[optB88-vdW//rev-vdW-DF2] reaction Ru(acac)2* + H* → Ru(acac)* + Hacac* on Al-terminated RuAl(100), Hacac: acetylacetone (enol), acac: acetylacetonate (remark: the same calculation in rev-vdW-DF2 missed its lab check; only an estimate, as no saddle converged): activation energy relative to the separately adsorbed reactants = 2.47 eV
[transition-state theory on r2SCAN+rVV10] bare Si(100), with buckled dimers (p(2×2)), reaction SiCl4 → SiCl3* + Cl* (dissociative adsorption), 1.18 nm² cell (remark: this method missed its lab check on barriers): base-10 logarithm of the forward reaction rate constant (s⁻¹) from the adsorbed complex at 300 °C = 10.1, base-10 logarithm of the forward reaction rate constant (s⁻¹) from the adsorbed complex at 400 °C = 10.4
[HSE06-D3(BJ)//r2SCAN+rVV10] Cl-covered Si(001)-2×1, reaction P(SiH3)3(g) + Cl* → P(SiH3)2* + SiH3Cl(g) (exchange with a surface group; the two bonds swap partners) at a surface Ge atom next to Ge, 2.36 nm² cell (remark: not checked against measurements; includes a rearrangement after desorption): desorption energy E_des (gaseous product) = -0.24 eV
[scalar-relativistic MP2] isolated Mg⁰–Se⁰ atom pair, lowest electronic state found, relative to the separate atoms (remark: not checked against measurements): pair potential V(r) at r = 1.1 Å = 45.22 eV, pair potential V(r) at r = 1.2 Å = 30.78 eV, pair potential V(r) at r = 1.3 Å = 20.84 eV, pair potential V(r) at r = 1.4 Å = 13.71 eV, pair potential V(r) at r = 1.5 Å = 8.531 eV, pair potential V(r) at r = 1.6 Å = 4.805 eV
[r2SCAN-D4//ωB97X-D3(BJ)] the gas-phase reaction C6H5NH2 + SiF(OSiH3)3 → HF + Si(OSiH3)3(NHC6H5), second reactant: a molecular model of a fluoride; surface modeled: silica (remark: not checked against measurements): heat of reaction ΔH at 298 K = 78.4 kJ mol⁻¹
[hybrid DFT (HSE06)] O vacancy with added H and OH near the interface of amorphous SiO2 on amorphous InGaZnO4 (model 2), 5.7 Å into the amorphous SiO2 from interface 1 (remark: one site in one model): total spin magnetisation in charge state 0 = 0.00 μB
[harmonic transition-state theory on optB88-vdW//rev-vdW-DF2] decomposition of SiBr2CH3* into CH3* + SiBr2* on the Si-terminated (021) facet of TiSi2 in the C49 structure (cell axes a < c < b) (remark: the same calculation in rev-vdW-DF2 missed its lab check on barriers; a lower path, on which other bonds change too, may exist): log10(kf/s⁻¹) at 200 °C = -4.8, log10(kf/s⁻¹) at 300 °C = -1.7, log10(kf/s⁻¹) at 400 °C = 0.4, common logarithm of the rate constant of the back reaction in s⁻¹ per site, at 300 °C and unit coverages = -3.2
[r2SCAN+rVV10] a-TiO2 (4.1 OH/nm²), reaction BuPO3H2 → O2P(OH)Bu* + H* (by O-H scission; BuPO3H2 = butylphosphonic acid), 1.46 nm² cell (remark: one patch of a glass that a learned potential made): H–O separation at the saddle point for the bond that forms = 1.30 Å, O–Ti separation at the saddle point for the bond that forms = 2.47 Å, O–H separation at the saddle point for the bond that breaks = 1.13 Å, lower bound on the magnitude of the imaginary vibrational frequency at the transition state = 461 cm-1
[PBE0-D3(BJ)//ωB97X-D3(BJ)] gas-phase ion-pair formation e⁻ + SiCl2(NMe2) → SiCl(NMe2)⁺ + Cl⁻ + e⁻ (remark: not checked against measurements): thermodynamic energy threshold E_thr at 0 K = 7.75 eV
[DFT (PBEsol)] perovskite-phase SrTiO3 with Y occupying 6 of the Sr sites and Al occupying 6 of the Ti sites in 8 formula units, one quasi-random cell, stress-free, space group Pm, pseudocubic axes a ≤ b ≤ c (remark: the same calculation in PBEsol on the r2SCAN+rVV10 structure missed its lab check): ε∞ along a = 4.62, electronic dielectric constant ε∞ along b = 4.68, ε^∞_cc = 4.56
[DFT (r2SCAN)] orthorhombic ZrPbO3 in Pbam, P replacing Zr: distance between P and its nearest neighbor O in the +1 charge state = 1.54 Å, Δr(P) from the lattice site, q = +1 = 0.76 Å, distance between P and its nearest neighbor O in the -1 charge state = 1.60 Å, Δr(P) from the lattice site, q = -1 = 0.64 Å
[a mean-field microkinetic model on optB88-vdW//rev-vdW-DF2 (worse than guessing on published processes)] thermal ALD of NiSi2 on Si-terminated NiSi2(111) from NiCp2, then SiH4, then H2, doses: 10 Pa for 2 s then 100 Pa for 10 s then 100 Pa for 10 s, with 5 s purges (remark: this model missed its lab check; growth from the precursor alone may be false; the model has no sink for the precursor's carbon, so any that stays limits growth; self-limited growth, off the film's composition, with solid SiC favoured): net Ni GPC at 400 °C = 3.4 atoms/nm², net Si GPC at 400 °C = 3.5 atoms/nm²